Within DFT (PBEsol), the band of the symmetric Si-C stretch of CH3 bonded to Si (one mode per cell) at the reacting site after the step O-H* + SiMe3(NMe2) → O-SiMe3* + HNMe2 on hydroxylated α-Al2O3(0001), with 15.3 bridging OH per nm² (1.4 nm² cell) (remark: not checked against measurements; the product may have lower forms) is found to have an infrared intensity I⊥ (per cell, field perpendicular to the surface plane) of 1.0 km/mol.